DFT results

Q: What does MACE-MPA-0 (machine-learned potential) give for rhombohedral Mg2Pb5Se2Te5 (No. 160) (remark: without LO-TO splitting)?
A: The ω_max(Γ) is 213 cm^-1.

Q: What does SevenNet-0 (machine-learned potential) give for trigonal ordered AgIn0.5Ga0.5O2 (No. 164) (remark: without LO-TO splitting)?
A: The ω_max(Γ) is 628 cm^-1.

Q: What does DFT (PBEsol) give for rhombohedral CuK5As2 (No. 166) (remark: without LO-TO splitting)?
A: The ω_max(Γ) is 269 cm^-1.

Task: estimate the MACE-MPA-0 (machine-learned potential) result for Pb4SO3 (P-43m) (remark: without LO-TO splitting).
Answer: ω_max(Γ) 289 cm^-1

Q: What does DFT (PBEsol) give for cubic plutonium monosilicide (PuSi) (No. 216) (remark: not the ground state; without LO-TO splitting)?
A: The ω_max(Γ) is 240 cm^-1.

Q: What does DFT (PBEsol) give for monoclinic ordered Ge0.25Si0.75O2 (No. 10) (remark: without LO-TO splitting)?
A: The ω_max(Γ) is 944 cm^-1.

Task: estimate the PET-OMat-S (machine-learned potential) result for tetragonal Au5Ti3 (No. 123) (remark: without LO-TO splitting).
Answer: ω_max(Γ) 219 cm^-1

Task: estimate the DFT (PBEsol) result for trigonal Al2In (No. 164) (under biaxial strain of -3% in the (0001) plane, other dimensions fixed) (remark: without LO-TO splitting).
Answer: ω_max(Γ) 273 cm^-1